Calculated properties

Crystal & Space group & Case & Method & Remark & Result \\
\hline
monoclinic HfO₂ & - & yttrium atom occupying a hafnium lattice site adjacent to a lithium interstitial, q = +1, S = 1/2, approximately C1 symmetry & DD-PBE0 on HSE06 geometries & a lower, rearranged state exists & total hafnium spin population -0.03 electrons; total lithium spin population 0.00 electrons; total oxygen spin population 1.04 electrons; total yttrium spin population 0.00 electrons \\
HfZrO4 & Pc & W on Hf's site next to a vacancy of Zr, polar orthorhombic phase, Hf and Zr in alternate (001) planes, charge -3, spin 1/2, about C1 symmetry & DD-PBE0 on HSE06 geometries & - & total hafnium spin population 0.01 electrons; total oxygen spin population 0.20 electrons; total tungsten spin population 0.76 electrons; total zirconium spin population 0.03 electrons \\